When Y2CBr2 [R-3m, No. 166] is calculated with r2SCAN+rVV10, the mean Bader basin volume V_Bader of Y is 14.4 Å3, the mean Bader basin volume V_Bader of C is 21.5 Å3 and the mean Bader basin volume V_Bader of Br is 33.9 Å3.